Computed values

* CuAuIn2Te4 (space group I-4), at 300 K: r2SCAN+rVV10 phonon frequency below which 50% of the heat is carried 19 cm^-1, phonon frequency below which 90% of the heat is carried 65 cm^-1